DFT results

Task: estimate the PBEsol + Kubo-Greenwood result for randomly placed Sn atoms on Ta sites in cubic Ta (Im3̄m) (c = 3.0/100 per lattice site, no phonons, direction-averaged).
Answer: residual resistivity ρ0 19.9 μΩ cm and residual electrical resistivity normalized by defect concentration 6.6 μΩ cm per % of sites

Task: estimate the r²SCAN + Kubo-Greenwood on PBEsol geometries result for randomly placed Sn atoms on Si sites in orthorhombic TiSi₂ (Fddd) (concentration 9% on the silicon sublattice, 6.2 per 100 sites overall, frozen ions, orientationally averaged) (remark: the extrapolation to zero broadening is over 20% unsure).
Answer: residual resistivity ρ0 13.2 μΩ cm and residual electrical resistivity normalized by defect concentration 2.1 μΩ cm per % of sites

Q: What does PBEsol + Kubo-Greenwood give for randomly placed Al vacancies in cubic Ni₃Al (Pm3̄m) (Mott two-current model, 2.9 in every 100 lattice sites, equivalent to 12% of Al sites, spins initialized ferromagnetically, lattice vibrations neglected, direction-averaged) (remark: the extrapolation to zero broadening is over 20% unsure; may be somewhat high, as the method gives the perfect crystal a resistivity too; spin mixing could raise it; spin-orbit coupling, which is left out, would probably raise it; any ferromagnetism of this host is weak, and may not be real)?
A: The residual resistivity ρ0 is 20.0 μΩ cm and the residual electrical resistivity normalized by defect concentration is 6.9 μΩ cm per % of sites.

Q: What does LDA + Kubo-Greenwood on PBEsol geometries give for antisite disorder in hexagonal Sc₂Al (P6₃/mmc) (LRO parameter 0.01, ordered = 1, random = 0, no phonons, orientation-averaged) (remark: not checked against measurements; the lattice partly rebuilt itself on relaxing; a cell changed shape, which a film might not allow)?
A: The residual resistivity ρ0 is 191 μΩ cm.

Q: What does LDA + Kubo-Greenwood on PBEsol geometries give for randomly placed Ti atoms on W sites in hexagonal WC (P6̄m2) (concentration 6% on the tungsten sublattice, 2.9 per 100 sites overall, frozen ions, orientationally averaged) (remark: the extrapolation to zero broadening is over 20% unsure)?
A: The residual resistivity ρ0 is 32.5 μΩ cm and the residual electrical resistivity normalized by defect concentration is 11 μΩ cm per % of sites.

Q: What does r²SCAN + Kubo-Greenwood on PBEsol geometries give for randomly placed Ag atoms on Ir sites in cubic Ir (Fm3̄m) (c = 5.8/100 per lattice site, no phonons, direction-averaged)?
A: The residual resistivity ρ0 is 19.6 μΩ cm and the residual electrical resistivity normalized by defect concentration is 3.4 μΩ cm per % of sites.

Task: estimate the LDA + Kubo-Greenwood on PBEsol geometries result for randomly placed Hf atoms on Al sites in cubic RuAl (Pm3̄m) (concentration 6% on the aluminum sublattice, 2.8 per 100 sites overall, frozen ions, orientationally averaged).
Answer: residual resistivity ρ0 11.1 μΩ cm and residual electrical resistivity normalized by defect concentration 3.9 μΩ cm per % of sites